DFT results

According to r²SCAN, the (010) surface of Cs2TlAs (space group Amm2, orthorhombic) (slab thickness = 5.6 Å) has a surface energy per unit area of 0.18 J/m2.
According to HSE06, the (110) surface of TiVWMn (space group F-43m, cubic) (slab thickness = 6.4 Å) (remark: doubtful: it includes the strain energy of another functional's geometry) has a surface energy per unit area of 2.93 J/m2.
According to SevenNet-l3i5+D3(BJ) (machine-learned potential), the (100) surface of Sc6AlN7 (space group C2/m, monoclinic) (slab thickness = 9.8 Å) has a surface energy per unit area of 2.18 J/m2.
According to MACE-MPA-0 (machine-learned potential), the (11-20) surface of CoAu3Al6 (space group P3m1) (4.2 Å film) has a surface energy per unit area of 1.02 J/m2.
At the LDA level, the (11-20) surface of PbS (space group P63/mmc) (6.1 Å film) (remark: doubtful: it includes the strain energy of another functional's geometry) shows a surface energy per unit area of 0.66 J/m2.
According to WC, the (100) surface of AlB2PAs2 (space group Imm2, orthorhombic) (slab thickness = 5.3 Å) (remark: doubtful: it includes the strain energy of another functional's geometry) has a surface energy per unit area of 1.17 J/m2.
According to BEEF-vdW, the (110) surface of Ru2RhPt (space group P4mm) (3.8 Å film) has a surface energy per unit area of 2.47 J/m2.
At the PBEsol level, the (11-20) surface of BaIrNiCu (space group R3m) (8.4 Å film) shows a surface energy per unit area of 1.49 J/m2.
According to HSE06, the (100) surface of Fe3Pt2Ni (space group C2/m) (19.2 Å film) (remark: doubtful: it includes the strain energy of another functional's geometry) has a surface energy per unit area of 1.35 J/m2.
At the r²SCAN level, the (100) surface of Ti2Ni2CuAl5 (space group P4/mbm, tetragonal) (slab thickness = 17.4 Å) shows a surface energy per unit area of 2.07 J/m2.
According to PBEsol, the (001) surface of Cs2PdH2 (space group Pnnm) (8.1 Å film) has a surface energy per unit area of 0.20 J/m2.
According to PBEsol, the (10-10) surface of WRu5 (space group P-62m, hexagonal) (slab thickness = 8.2 Å) has a surface energy per unit area of 3.64 J/m2.